Simulation summary

Task: estimate the r2SCAN result for monoclinic Cs4 Ga2 Sn1 Te8 Zn1 [Cc].
Answer: volume 41.3 Å³ per atom

Q: What does r²SCANh give for tetragonal Be1 C2 N4 Zn1 [I-42d]?
A: The formation energy is -0.35 eV per atom.

Task: estimate the HSE06 result for orthorhombic Ba2 Bi1 O12 Ti4 Tl1 [Amm2].
Answer: calculated band gap 2.83 eV

Q: What does r2SCAN give for tetragonal SrMoO4?
A: The net magnetic moment is 0.00 μB per atom.

Q: What does TASK give for hexagonal Al3 C2 O5 Sc3 [P6_3/mmc]?
A: The calculated excess of the least direct gap over the band gap in TASK is 0.69 eV.

Q: What does r²SCAN+D4, from the Fermi surface give for Sb2Te [P-3m1]?
A: The mean plasma frequency is 8.96 eV.

Task: estimate the r2SCAN result for the (02-21) surface of Co4Sn6Te3S3 [R-3] (no spin).
Answer: surface energy 0.83 J/m²

Q: What does r2SCAN give for orthorhombic Cu1 Te3 Th1 Tl1 [Pnma] (temperature: 300)?
A: The lattice thermal conductivity along c at 300 K by the Boltzmann equation in r2SCAN is 0.51 W/(m K).

Q: What does r²SCAN+rVV10 give for the (100) surface of PbS3 [P21/m]?
A: The surface energy is 0.24 J/m².

Q: What does r²SCAN+rVV10 give for Mg2InPSe2 [P3m1]?
A: The formation energy is -1.04 eV per atom.

Task: estimate the r²SCAN+rVV10 result for tetragonal F4 Ge1 [I4/mmm] (temperature: 300).
Answer: lattice thermal conductivity in its best direction at 300 K by the Boltzmann equation in r2SCAN 6.71 W/(m K), mean lattice thermal conductivity with one isotope of each element at 300 K by the Boltzmann equation in r2SCAN 5.00 W/(m K), share of the heat-carrying phonons' scattering that is by four-phonon collisions at 300 K by the Boltzmann equation in r2SCAN 19.0 %, free path beyond which half of the heat is carried at 300 K by the Boltzmann equation in r2SCAN 3.6 nm, lattice thermal conductivity along a at 300 K by the Boltzmann equation in r2SCAN 6.71 W/(m K) and lattice thermal conductivity along b at 300 K by the Boltzmann equation in r2SCAN 6.71 W/(m K)

Task: estimate the HSE06 result for zinc-blende YN.
Answer: net magnetic moment 0.00 μB per atom